First-principles data

When the etch step (*Ge)2(*GeH)Si(OH) + H2O(g) + H2O(g) → (*Ge)(*GeH)Si(OH)2 + *GeH + H2O(g) (H2O breaking the Si-Ge back bond, with a second H2O as the proton's relay) on (2×1)-reconstructed Si0.5Ge0.5(100) surface with each dimer atom terminated by one hydrogen atom (at the Si atom initially bonded to one O (1.66 Å) and three Ge (2.39, 2.39, 2.46 Å), 2.39 Å bond cleaved, 1.22 nm² surface cell) is calculated with RPBE//r2SCAN+rVV10 (remark: r2SCAN+rVV10 missed its lab check on barriers; one random arrangement of the alloy), the activation energy from the adsorbed state is 1.69 eV, the ETS (relative to separated reactants) is 1.39 eV and the Ea,rev (from adsorbed products) is 1.19 eV.